Calculated properties

HISS run on Ga dangling bond back-bonded to three N atoms near the interface of SiO₂ on the polar faces of Al₀.₂₅Ga₀.₇₅N, 0.6 Å into the Al0.25Ga0.75N from interface 1, the metal face, (0001), of Al0.25Ga0.75N against SiO2, total charge +1, reaction: Ga-H + H on an anion → bare Ga + H2 (remark: one path at one site in one model; not checked against measurements) finished: activation energy of the reverse reaction = 0.24 eV
HSE06 on r²SCAN geometries run on amorphous In-Ga oxide (In:Ga = 1:2), hydroxyl's H at interstitial H (charge -1; with two electrons trapped on metals) (remark: such values missed their lab check, which had only other elements; a learned potential made the glass; some sites may ionize in a larger cell; most sites include a lasting rearrangement of the glass; most sites are probably less stable than at charge +1) finished: ²H nuclear quadrupole coupling constant C_Q (mean absolute value, 8 sites) = 0.260 MHz, lowest absolute value of C_Q(²H) across 8 sites = 0.220 MHz, unsigned quadrupolar coupling C_Q of the ²H nucleus, greatest value among 8 sites = 0.295 MHz, 1σ width of the distribution of ²H quadrupolar coupling (C_Q) magnitudes over 8 sites = 0.024 MHz
DFT-r2SCAN run on InGaZnO4 in P2/m, vacancy of Ga next to interstitial H, with its cations ordered, net spin 0 μB at charge 0 and 1 μB at charge -1, in a metastable form at charge 0 (remark: one charge is never the lowest (negative U); a lower electronic state was found; such barriers missed their lab check, and real ones can be far lower) finished: Eb,n (classical, CC diagram, q = 0 before capture) = 1.19 eV, electron capture barrier from Marcus theory (initial charge state 0) = 1.52 eV, classical hole trapping barrier from configuration-coordinate potential energy curves, defect charge -1 before capture = 0.04 eV, activation barrier for capture of a hole at charge -1, Marcus model = 0.04 eV
ωB97M-V//ωB97X-D3(BJ) run on Rh + Br dissociation channel of the isolated RhBr molecule (remark: not checked against measurements; includes a large, rough spin-orbit shift; a ground state's spin is unsure; an atom's spin-orbit lowering may be too small) finished: BDE at 0 K = 3.20 eV
LAK on r²SCAN geometries run on amorphous 5:1:6 indium-gallium-zinc oxide, Zn atom (neighbours O at 1.95, 2.07 and 2.17 Å; H at 1.65 Å; nearest metal Zn at 2.80 Å; 1.65 Å from the defect) at an O vacancy holding one H (charge 0; as H on metal; the missing O was bonded to 1 In and 3 Zn; nearest metals Zn at 1.9 Å, Zn at 2.0 Å, In at 2.2 Å, Zn at 2.2 Å and Zn at 3.1 Å) (remark: not checked against measurements; a learned potential made the glass; it may ionize in a larger cell; the isotropic part lacks core polarization; this form is never the stable one in HSE06) finished: a_iso(⁶⁷Zn) = 113 MHz, ⁶⁷Zn HFC tensor principal value of least magnitude = 104 MHz, ⁶⁷Zn hyperfine principal value (intermediate in magnitude) = 105 MHz, largest-magnitude principal value of the ⁶⁷Zn hyperfine tensor = 128 MHz
ωB97X-D3(BJ) run on gaseous SiH2Br2⁺, doublet, cation of: dibromosilane finished: center–ligand internuclear distance R(Si–H) = 1.463 Å, center–ligand internuclear distance R(Si–Br) = 2.242 Å, angle between two Si–Br bonds = 80 deg, Br-Si-H bond angle = 112 deg, angle between two Si–H bonds = 121 deg
HSE06 on r²SCAN geometries run on amorphous 2:1:2 indium-gallium-zinc oxide, O atom (bonded to 2 In and 2 Zn; 2.64 Å from the defect) at an O vacancy (charge +2; the missing O was bonded to 3 In; nearest metals In at 2.2 Å, In at 2.9 Å, In at 3.0 Å, Zn at 3.1 Å and Ga at 3.6 Å) (remark: such values missed their lab check; a learned potential made the glass) finished: ¹⁷O C_Q = 3.13 MHz
rev-vdW-DF2 run on the reaction CH3CH2CH2CH3* → CH3CH2CH2CH2* + H* on Al-terminated RuAl(100) (remark: not checked against measurements) finished: surface reaction energy ΔE, each adsorbate in its own cell = 0.10 eV